Calculations on the reaction Si3H8* → SiH3SiHSiH3* + H* on Si-terminated Mo3Si(110) precovered with 8.9 Cl per nm² (1.35 nm² cell) with rev-vdW-DF2 (remark: this method missed its lab check on clean surfaces' barriers; the saddle has no imaginary mode on a rigid slab; the layer rearranges into a higher form than its reference, and a lower one may exist; the barrier may be too low, as DFT didn't follow the whole path; the saddle is mainly another motion than the bond's breaking; it binds differently on the clean surface) yield an ETS(covered) − ETS(clean), both relative to the gas phase of 3.51 eV.
With optB88-vdW//rev-vdW-DF2, we obtain for AlCl3/RuAl(100) (Al-terminated) with 2.5 EtCp/nm² preadsorbed (surface cell area 1.61 nm²) (remark: the same calculation in rev-vdW-DF2 missed its lab check on clean surfaces; the search may have missed a lower arrangement of the layer; the clean surface's cell may differ in width) an adsorption energy difference from the bare surface (positive if weaker) of 0.76 eV.
With HISS, we obtain for an O vacancy with added 2 H near the interface of orthorhombic Hf0.5Zr0.5O2(100) on amorphous SiO2 (5.9 Å into the orthorhombic Hf0.5Zr0.5O2 from interface 1) (remark: one site in one model; the same calculation in HSE06 missed its lab check) a (+2/0) charge transition level above the VBM of orthorhombic Hf0.5Zr0.5O2 of 4.04 eV, a (0/-1) charge transition level above the VBM of orthorhombic Hf0.5Zr0.5O2 of 5.64 eV and a (-3/-4) charge transition level above the VBM of orthorhombic Hf0.5Zr0.5O2 of 6.38 eV.
With PBE0-D3(BJ)//ωB97X-D3(BJ), we obtain for the gas-phase ion-pair formation e⁻ + TeMe(SMe) → TeMe⁻ + SMe⁺ (rearranged) + e⁻ (remark: not checked against measurements) a minimum energy thermochemically required for the reaction at 0 K of 8.56 eV.
Calculations on the Al_Si defect near the interface of SiO2 with the polar faces of Al0.25Ga0.75N (1.3 Å into amorphous SiO2 from interface 2 (N face, (000-1), of Al0.25Ga0.75N), site bonded to 1 N + 3 O) with HISS (remark: one site in one model; involves a charge at which the stack's own anions bond to each other; the same calculation in HSE06 missed its lab check) yield a defect transition level (+1/0) above EV of Al0.25Ga0.75N of 1.22 eV.
With r2SCAN+rVV10, we obtain for a single Ti adatom on bare MgO(100) (remark: this method missed its lab check on barriers) a surface migration energy by the hopping mechanism, easiest direction of 0.625 eV.
With PBE0-D3(BJ)//ωB97X-D3(BJ), we obtain for the gas-phase ion-pair formation e⁻ + Fe(chd)(CO)3 → Fe(CO)3⁻ + chd⁺ + e⁻ (chd: 1,3-cyclohexadiene) (remark: not checked against measurements; the double hybrid and the other functionals disagree; a ground state's spin is unsure) a minimum energy thermochemically required for the reaction at 0 K of 8.55 eV.
With r2SCAN+rVV10, we obtain for a polar tetragonal (P4mm) BaTiO3(001) slab between the (001) faces of two short-circuited iron electrodes (16 cation planes thick, ending in TiO2 below and BaO above, bcc Fe strained to fit the film, abrupt single-domain model, polarized away from the top interface, reached by spontaneous reversal from the opposite polarity, at the interface that the polarization points away from) (remark: not checked against measurements) a number of contacts from film O to electrode Fe, normalized by interface area of 6.4 per nm², a d_min(O_film–Fe_electrode) of 1.93 angstrom, an avg. contact length, film O to electrode Fe of 1.93 angstrom, a number of contacts from film Ba to electrode Fe, normalized by interface area of 31.8 per nm², a d_min(Ba_film–Fe_electrode) of 2.78 angstrom and an avg. contact length, film Ba to electrode Fe of 3.42 angstrom.